Calculated properties

According to r2SCAN, an O atom (bonded to 1 In, 1 Ga and 1 Zn; 3.86 Å from the defect) at an O vacancy (charge +2; the missing O was bonded to 1 In, 1 Ga and 1 Zn; nearest metals Zn at 2.3 Å, In at 3.3 Å, Ga at 3.3 Å and In at 3.6 Å) in InGaZnO4 in a low-density amorphous state at 4.75 g/cm³ (remark: not checked against measurements; a learned potential made the glass; without the cell's charged background, about 0.2 eV higher per unit of positive charge; with the core hole its sign may differ) has an O 1s BE shift (initial state only) vs. mean O BE of the defect-free film of -0.37 eV and a defect-induced initial-state shift in the O 1s binding energy of the same atom of 0.16 eV.